OFR2 run on rhombohedral In5B2Sb3As4 (R3m) finished: electronic density of states near the Fermi level (within about 0.4 eV) = 0.098 states/eV per atom
r2SCAN run on monoclinic Sr4Au2AsP (P2/m) finished: formation energy = -1.06 eV per atom